Simulation summary

| formula | symmetry | method | result |
|---|---|---|---|
| monoclinic Ru2Mo | C2/m, #12 | OFR2 | volume 14.1 Å³/atom |
| Mg2Al2Se3S2 | P-3m1 | DFT-HSE06 | calculated band gap 2.34 eV |
| YO(OH) | P21/m | DFT-r2SCAN | formation energy -2.87 eV/atom |
| cubic Ga4Cr | Im-3m, #229 | DFT-r2SCAN | shear modulus 74 GPa; Young's modulus 179 GPa |